Calculated properties

In the lab, undoped CdSe (P63mc) shows a band gap of 1.7 eV (300 K). r²SCAN50 predicts that the Cu_{Cd} defect in cadmoselite (CdSe) (sublattice concentration 1/18) has a calculated largest energy gap near the Fermi level of 2.340 eV, a calculated ε(lowest unoccupied) − ε(highest occupied) of 0.000 eV, a total spin moment m_s of the cell of 1 μB and a maximum site-projected spin moment of 0.232 μB.
DFT (r2SCAN) gives the As_{Se} defect in a sheet of VSe₂ (sublattice concentration 1/24) a calculated largest energy gap near the Fermi level of 0.400 eV and a calculated ε(lowest unoccupied) − ε(highest occupied) of 0.400 eV.
hybrid DFT (HSE06) predicts that a neutral Po vacancy in Rb5AuO2Po in P4/mmm (36-atom cell) has a calculated largest energy gap near the Fermi level of 1.361 eV and a calculated ε(lowest unoccupied) − ε(highest occupied) of 0.414 eV.
HISS predicts that the Sr_{Tb} defect in Tb₂Ba₃O₅Cl₂ in I4/mmm (sublattice concentration 1/4) (remark: doubtful) has a calculated largest energy gap near the Fermi level of 2.060 eV.
hybrid DFT (HSE06) predicts that SnGa₂CdO₆ in C2/c has a calculated largest energy gap near the Fermi level of 3.306 eV and a calculated ε(lowest unoccupied) − ε(highest occupied) of 3.306 eV.
GW (G₀W₀@r²SCAN) predicts that the V_{Te}× defect (site 2 of 3) in ordered Mg₀.₂₅Hg₀.₇₅Te in Pmn2₁ (32 atoms per supercell) has a calculated largest energy gap near the Fermi level of 1.243 eV and a calculated ε(lowest unoccupied) − ε(highest occupied) of 1.243 eV.
When undoped InCuS2 (tetragonal, I-42d) is measured, the band gap is 1.5 eV (direct). hybrid DFT (HSE06) predicts that the Bi_{Cu} defect in chalcopyrite InCuS₂ (sublattice concentration 1/8) has a calculated largest energy gap near the Fermi level of 0.851 eV and a calculated ε(lowest unoccupied) − ε(highest occupied) of 0.851 eV.
hybrid DFT (HSE06) predicts that the Ra_{La} defect in FeLa₂LiO₆ in R3̄ (sublattice concentration 1/8) (remark: not the ground state) has a calculated largest energy gap near the Fermi level of 1.991 eV, a calculated ε(lowest unoccupied) − ε(highest occupied) of 0.055 eV, a total spin moment m_s of the cell of 13 μB and a maximum site-projected spin moment of 2.759 μB.
GW (G₀W₀@PBEsol) gives Ir substituting for Rh in Li3RhH4 in Cmcm (1 in 8) a calculated largest energy gap near the Fermi level of 0.394 eV and a calculated ε(lowest unoccupied) − ε(highest occupied) of 0.394 eV.
r²SCAN+D3(BJ) predicts that the Bi_{Ti} defect (6-fold site) in Ti₂ScLiO₆ in R3 (sublattice concentration 1/8) has a calculated largest energy gap near the Fermi level of 1.567 eV and a calculated ε(lowest unoccupied) − ε(highest occupied) of 0.281 eV.
hybrid DFT (HSE06) gives the W_{Ni} defect in NiBa₃O₄ in R3̄c (sublattice concentration 1/4) (remark: doubtful) a calculated largest energy gap near the Fermi level of 0.738 eV.
DD-r²SCANH gives the Te_{S} defect (site 1 of 2) in Zn₃S₂Se in P6₃mc (sublattice concentration 1/16) a calculated largest energy gap near the Fermi level of 3.191 eV and a calculated ε(lowest unoccupied) − ε(highest occupied) of 3.191 eV.